Computed values

orthorhombic Co4AlIn2Ge (cobalt aluminum indium germanide) (Pmmm); PBEsol+SOC; density of states within about 0.4 eV of the Fermi level 0.653 states/eV per atom; largest spin moment on one atom 0.593 μB; largest orbital moment on one atom, in size 0.033 μB